Computed values

BaGe [Cmcm] by PBE => formation energy per atom -0.6 eV atom⁻¹
Cd5ZnSSe5 [Pm], +3.6% uniaxial strain along [010] by PBE => cell volume per atom 28 A^3/atom
FePt2Ni9 [P4/mmm], -2% uniaxial strain along [001] by PET-OMat-S (machine-learned potential) => cell volume per atom 12 A^3/atom
ScGaN2 [P3m1], on the lattice of ScInN2 by PBEsol (remark: without LO-TO splitting) => ω_max(Γ) 530 cm⁻¹
Ba2TiSnO6 [Fm-3m] by LDA => formation energy per atom -3.2 eV atom⁻¹
ScNbAs2 [P-6m2], at 5 GPa by HSE06 => theoretical energy gap 0.0 eV
Hf2VN3 [I4/mmm] by MACE-MPA-0 (machine-learned potential) => Hill-averaged shear modulus GH 116.5 GPa, E_VRH 304.7 GPa, elastic constant C11 437.8 GPa, elastic constant C12 181.8 GPa, elastic constant C13 176.6 GPa, elastic constant C33 428.7 GPa
In7P5As2 [R3m], +2.4% uniaxial strain along [0001] by GFN1-xTB (tight binding) => energy difference ΔE with respect to the unstrained lattice 3.740 meV atom⁻¹, longitudinal stress in uniaxial tension (+) or compression (−) 1.886 GPa
W3MoSe8 [P-6m2], +1% biaxial strain in the (0001) plane, other dimensions held by PBE+D3(BJ) => nearest-neighbor distance averaged over all atoms 2.541 Å, shortest bond length from Se to its first coordination sphere 2.535 Å, longest Se–X distance (X = first-shell neighbor) 2.543 Å
Ga2SeS, 2D form by PBE (remark: without LO-TO splitting) => ω_max(Γ) 324 cm⁻¹
W4MoN5 [Cm] by LDA (VWN) => theoretical energy gap 0.0 eV
WMoZn12 [R-3m] by PBEsol (remark: doubtful) => DOS within ~0.4 eV of EF 0.376 states/eV per atom